First-principles data

LiNbO3 (P4mm), +1.12% shear strain between [001] and [110] / MACE-MPA-0 (machine-learned potential) / energy relative to the unstrained cell: 0.097 meV/atom / shear stress: 0.218 GPa